With HSE06-D3(BJ)//r2SCAN+rVV10, we obtain for the reaction MoOCl4 → MoOCl2* + Cl* + Cl* (in which further bonds part too, opening one of the surface's Si-O bonds) on dried a-SiO₂ substrate with strained Si exposed at the surface and free OH at 1.4 groups/nm² (1.45 nm² of surface per supercell) (remark: not checked against measurements; one patch of a glass that a learned potential made; other bonds change too; the slab has a lower form) an energy of the adsorbed products relative to the separated reactants of -3.96 eV. With r2SCAN+rVV10//rev-vdW-DF2, we obtain for the conversion of adsorbed N₂H₄ and adsorbed oxygen into adsorbed NH₂NH and adsorbed OH on Mo(110) (remark: not checked against measurements) a Δ_rE for separately adsorbed species of -0.17 eV. With RPBE//rev-vdW-DF2, we obtain for the reaction CF3CO* → CF3* + CO* on Rh(111) precovered with 4.0 CO per nm² (1.01 nm² cell) (remark: not checked against measurements) a Δ_rE for separately adsorbed species of -0.80 eV. Calculations on the reaction Ru(EtCp)2 → C14H17Ru* + H* (by C-H scission; Ru(EtCp)2 = bis(ethylcyclopentadienyl)ruthenium) at a full inhibitor layer of hexamethyldisilazane (bound by SiMe3(NHSiMe3) → Si2C6H18N* + ½ H2; 1.9 per nm²), less one molecule per cell, on bare Ru(0001) surface (1.57 nm² of surface per supercell) with rev-vdW-DF2//r2SCAN+rVV10 (remark: not checked against measurements; other bonds change too) yield an energy of the adsorbed products relative to the separated reactants of -1.53 eV. With r2SCAN+rVV10//rev-vdW-DF2, we obtain for the surface reaction C₂H₄_ads → CH₂CH_ads + H_ads on TiN(100), N/Ti termination (remark: not checked against measurements) a Δ_rE for separately adsorbed species of 0.80 eV. Calculations on the reaction N-H* + HfCp(NMe2)3 → N-Hf(C5H5)(NMe2)2* + HNMe2 (HfCp(NMe2)3 = (cyclopentadienyl)tris(dimethylamido)hafnium) at a full inhibitor layer of hexafluoroacetylacetone (enol) (bound by Hhfac + NH2* → C5HO2F6* + NH3; 1.7 per nm²) on NH₂/NH-terminated amorphous Si₃N₄ (4.3 NH₂/nm², 4.3 NH/nm²) (1.16 nm² of surface per supercell) with r2SCAN+rVV10 (remark: not checked against measurements; a spectator ligand has slipped on or left its metal; its edge-sharing tetrahedra may be unusually reactive; one patch of a glass that a learned potential made; the slab has a lower form) yield an energy of the adsorbed products relative to the separated reactants of 1.16 eV. With rev-vdW-DF2//r2SCAN+rVV10, we obtain for the reaction HfCl4 → HfCl3* + Cl* at a full inhibitor layer of ethanol (bound by EtOH → C2H5O* + ½ H2; 4.2 per nm²), less one molecule per cell, on bare Pt(111) surface (1.67 nm² of surface per supercell) (remark: not checked against measurements; the inhibitors move aside, over an unknown barrier) an energy of the adsorbed products relative to the separated reactants of -0.75 eV. Calculations on the reaction Mo(CO)6 → Mo(CO)5* + CO* at a full inhibitor layer of butylamine (bound by BuNH2 → C4H10N* + ½ H2; 6.1 per nm²), less one molecule per cell, on bare W(110) surface (1.48 nm² of surface per supercell) with r2SCAN+rVV10 (remark: not checked against measurements; the inhibitors move aside, over an unknown barrier) yield an energy of the adsorbed products relative to the separated reactants of -1.46 eV.